First-principles data

gas-phase dissociative ionization e⁻ + Cu(thd)2 → Cu(thd) + thd⁺ (rearranged) + 2 e⁻, thd: 2,2,6,6-tetramethyl-3,5-heptanedionato by B2GP-PLYP-D3(BJ)//ωB97X-D3(BJ) (remark: not checked against measurements) -> thermochemical threshold energy at 0 K 8.79 eV
gas-phase dissociative ionization e⁻ + Mg(EtCp)F → MgF + EtCp⁺ + 2 e⁻ by PBE0-D3(BJ)//ωB97X-D3(BJ) (remark: not checked against measurements; a ground state's spin is unsure) -> thermochemical threshold energy at 0 K 11.15 eV
the gas-phase dissociative ionization e⁻ + SnCl3(SMe) → SnCl3 + SMe⁺ (rearranged) + 2 e⁻ by CCSD(T)//ωB97X-D3(BJ) (remark: not checked against measurements) -> thermochemical threshold energy at 0 K 10.69 eV
the gas-phase ion-pair formation e⁻ + La(NMe2)2(OH) → La(NMe2)(OH)⁺ + NMe2⁻ + e⁻ by CCSD(T)//ωB97X-D3(BJ) (remark: not checked against measurements) -> thermochemical threshold energy at 0 K 7.59 eV
gas-phase dissociative electron attachment e⁻ + TaCl4(Me-amd) → TaCl4 + Me-amd⁻, Me-amd: N,N'-dimethylacetamidinato by PBE0-D3(BJ)//ωB97X-D3(BJ) (remark: not checked against measurements) -> thermochemical threshold energy at 0 K 2.42 eV
gas-phase MoO2Cl2⁺ production via e⁻ + MoO2Cl2(AsH3) → MoO2Cl2⁺ + AsH3 + 2e⁻ by CCSD(T)//ωB97X-D3(BJ) (remark: not checked against measurements; some of this molecule's thresholds have a large triples correction) -> thermochemical threshold energy at 0 K 11.88 eV
gas-phase dissociative electron attachment e⁻ + MgCp(tBu) → MgCp⁻ + tBu by PBE0-D3(BJ)//ωB97X-D3(BJ) (remark: not checked against measurements) -> thermochemical threshold energy at 0 K 0.99 eV
process e⁻ + Cr(CO)5(PH3) → Cr(CO)4(PH3)⁻ + CO (DEA, gas phase) by B2GP-PLYP-D3(BJ)//ωB97X-D3(BJ) (remark: not checked against measurements; spin-contaminated) -> thermochemical threshold energy at 0 K 0.74 eV